## Sc3GaN4 in R-3m, #166, with the lattice vectors of Sc3InN4
PBEsol results
modulus of rigidity (Hill average): 77.66 GPa
Young's modulus (Voigt–Reuss–Hill average): 200.0 GPa
C11: 334.2 GPa
C12: 92.56 GPa
C13: 48.60 GPa

## CdIn2SnO6 in P-6m2, #187
r2SCAN results
crystal density: 6.673 g cm⁻³
mean nearest-neighbor separation: 2.075 Å
lattice constant a: 3.569 Å
c lattice constant: 12.56 Å
average distance from the Sn site to its 5 nearest neighbors: 2.028 Å

## BePr3PTe4 in P-43m, #215
PET-OMat-S (machine-learned potential) results
remark: without LO-TO splitting
maximum zone-center phonon frequency (no LO-TO splitting): 505 cm⁻¹

## Ni6GaSi2 in P-62m, #189
PET-OMat-S (machine-learned potential) results
formation energy per atom: -0.4 eV atom⁻¹

## TiIr3O8 in P2/m, +1% uniaxial strain along [001]
SevenNet-0 (machine-learned potential) results
elastic strain energy: 0.262 meV per atom
stress along the uniaxial loading direction (positive for tension): 0.767 GPa

## In6PtGe2O9 in Fm-3m, +1.5% biaxial strain in the (001) plane, other dimensions held
PBE results
theoretical VBM–CBM gap: 1.2 eV

## SrCdBiF in P4/nmm, #129
PBEsol results
formation energy per atom: -1.7 eV atom⁻¹

## HfPdSi in Pnma, #62, at 15 GPa
PBEsol results
theoretical VBM–CBM gap: 0.0 eV

## SrAl2B2Se7 in R32, #155
r2SCAN results
remark: doubtful
hole effective mass mh* harmonically averaged over directions: 3.364 m₀

## rhombohedral barium titanium oxide, uniaxial strain ε = -0.8% along [0001]
PBE results
electron effective mass m*: 1.70 m₀
experimental value: unstrained BaTiO3 (P4mm): electron mass 6.5 m_e

## GeSnS4 in I-4, #82
WC results
remark: doubtful
hole effective mass mh* harmonically averaged over directions: 0.588 m₀

## gallium(III) nitride (GaN) in P-6m2, #187
optB88-vdW results
modulus of rigidity (Hill average): 42.52 GPa
Young's modulus (Voigt–Reuss–Hill average): 109.7 GPa
C11: 389.7 GPa
C12: 209.5 GPa
C13: 19.83 GPa
experimental value: GaN (P63mc): Young's modulus 308 GPa (single crystal); GaN (hexagonal, P63mc): shear modulus 121 GPa (Voigt average of measured single-crystal stiffnesses)